Simulation summary

compound & symmetry & system & method & remark & result \\
\hline
RuAl & No. 221 & C bound to the Al vacancy, C next to 4 Ru and 1 Al, including the vacancy's formation, C taken from CH4 with release of H2, removed Al referred to the pure element & RPBE on rescaled r2SCAN geometries & not checked against measurements & heat of solution without zero-point correction 5.10 eV; heat of solution with the ZPE correction calculated in r2SCAN 4.55 eV \\
Ru & P63/mmc & Na on Ru's site & RPBE on r2SCAN geometries & not checked against measurements & solution energy of Na relative to bulk Na 3.20 eV \\
an extra Al atom in amorphous Mo2C & - & relaxed from the largest voids, mean over sites & PBEsol on r2SCAN geometries & not checked against measurements; a learned potential made the glass & solution energy relative to bulk Al 0.84 eV \\
HfSiO4 (amorphous) & - & one He atom, at one cell's lowest site, centred 2.76 Å from the nearest atom of the undisturbed glass, closest contact He to O 2.76 Å & r2SCAN on r2SCAN+rVV10 geometries & not checked against measurements; a learned potential made the glass & E_sol (vs. free gas, < 0 if bound) 0.02 eV \\
TiSi2 & Fddd & Mg on Si's site, rich limits set by the pure elements or spontaneous vacancies, ignoring other compounds & DFT-r2SCAN & not checked against measurements & E_sol(Mg), Ti-rich, μ_Mg = E_bulk(Mg) 0.81 eV; E_sol(Mg), Si-rich, μ_Mg = E_bulk(Mg) 1.60 eV \\
Ti & P63/mmc & interstitial O, most stable site, O next to 6 Ti, O taken from O2 gas & DFT-r2SCAN & this method missed its lab check on heats of solution & heat of solution without zero-point correction -6.05 eV; dissolution energy including zero-point vibrational energy -6.02 eV \\
TiO2 (amorphous) & - & one Ar atom, at one cell's lowest site, centred 2.34 Å from the nearest atom of the undisturbed glass, closest contact Ar to O 2.63 Å & rev-vdW-DF2 on r2SCAN+rVV10 geometries & not checked against measurements; a learned potential made the glass & E_sol (vs. free gas, < 0 if bound) 1.21 eV \\
Rh & Fm-3m & C trapped at a vacancy, C next to 5 Rh, including the vacancy's formation, C taken from CH4 with release of H2 & r2SCAN+rVV10 on rescaled r2SCAN geometries & not checked against measurements & heat of solution without zero-point correction 3.70 eV; heat of solution with the ZPE correction calculated in r2SCAN 3.13 eV \\
CuAl2 & No. 140 & zirconium atom occupying a copper lattice site (Zr_Cu) & PBEsol on r2SCAN geometries & not checked against measurements & solution energy of Zr relative to bulk Zr and bulk Cu 1.80 eV \\
Al3Sc & No. 221 & gold atom occupying a scandium lattice site (Au_Sc), rich limits set by the pure elements or spontaneous vacancies, ignoring other compounds & PBEsol on r2SCAN geometries & not checked against measurements & E_sol(Au), Al-rich, μ_Au = E_bulk(Au) 0.50 eV; E_sol(Au), Sc-rich, μ_Au = E_bulk(Au) 2.39 eV \\
Zn_i in amorphous Al2SiO5 & - & charge 0, mean over cells' lowest sites & r2SCAN+rVV10 on r2SCAN geometries & not checked against measurements; a learned potential made the glass & solution energy relative to bulk Zn 1.53 eV; insertion energy relative to an isolated Zn atom -0.15 eV \\
MoP & No. 187 & aluminum atom occupying a phosphorus lattice site (Al_P) & optB86b-vdW on r2SCAN geometries & not checked against measurements & solution energy of Al relative to bulk Al and bulk P 1.66 eV \\
Ga2O3 (amorphous) & - & one H2O molecule, at one cell's lowest site, centred 2.59 Å from the nearest atom of the undisturbed glass, closest contact H to O 1.43 Å & rev-vdW-DF2 on r2SCAN+rVV10 geometries & not checked against measurements; a learned potential made the glass; bonds of the glass change; for the intact gas, which may also react with the glass & E_sol (vs. free gas, < 0 if bound) -0.81 eV \\
hydrogenated amorphous carbon (a-C:H, 36 at.% H, C96H54 cell) & - & one Xe atom, at one cell's lowest site, centred 2.62 Å from the nearest atom of the undisturbed glass, closest contact Xe to H 2.72 Å & rev-vdW-DF2 on r2SCAN+rVV10 geometries & not checked against measurements; the glass is a bond-switching model & E_sol (vs. free gas, < 0 if bound) -0.17 eV \\
NbC & No. 225 & aluminum interstitial (Al_i) & optB86b-vdW on r2SCAN geometries & not checked against measurements & solution energy of Al relative to bulk Al 6.81 eV \\
Pd & No. 225 & bound vacancy–sulfur pair, S next to 8 Pd, including the vacancy's formation, S taken from H2S with release of H2 & PBEsol on rescaled r2SCAN geometries & not checked against measurements; run without spin, though r2SCAN would give the crystal moments & heat of solution without zero-point correction 0.11 eV; heat of solution with the ZPE correction calculated in r2SCAN 0.01 eV \\